Calculated properties

[HSE06] α-Al2O3, H interstitial next to Hf incorporated on the Al sublattice, total magnetic moment 1 μB for q = -1 and 0 μB for q = -2, metastable configuration at q = -1: transition level ε(-/2-) measured from the VBM = 6.85 eV, transition level ε(-/2-) measured down from the CBM = 1.26 eV
[HSE06] quartz (SiO2) (space group P3_221), P incorporated on the Si sublattice next to C incorporated on the O sublattice, N↑ − N↓ equivalent to 1 μB at q = 0 and 0 μB at q = -1: transition level ε(0/-) measured from the VBM = 5.06 eV, transition level ε(0/-) measured down from the CBM = 2.76 eV
[HSE06] ZrHfO4 (space group P-1), K interstitial, chemically ordered alloy (remark: a lower state may be missing; the carriers may be the host's own; the host's gap may be too narrow; this method missed its lab check): transition level ε(+/0) measured from the VBM = 4.83 eV, transition level ε(+/0) measured down from the CBM = 0.62 eV
[DD-r²SCAN] wurtzite GaN (space group P6_3mc), Zn incorporated on the Ga sublattice next to As incorporated on the N sublattice, minimum-energy configuration at every charge state (remark: not checked against measurements): transition level ε(0/-) measured from the VBM = 1.74 eV, pressure coefficient of the (0/-1) charge transition level with respect to the valence band edge = 7 meV/GPa, ∂(E_CBM − ε(0/-1))/∂P = 30 meV/GPa
[DD-RSH-CAM] ZrSiO4 (space group I41/amd), Cu on Si's site (remark: less sure for a partly filled d or f shell; this method missed its lab check): transition level ε(+/0) measured from the VBM = 1.82 eV, transition level ε(+/0) measured down from the CBM = 6.18 eV, transition level ε(0/-) measured from the VBM = 2.43 eV, transition level ε(0/-) measured down from the CBM = 5.57 eV, transition level ε(-/2-) measured from the VBM = 3.09 eV, transition level ε(-/2-) measured down from the CBM = 4.91 eV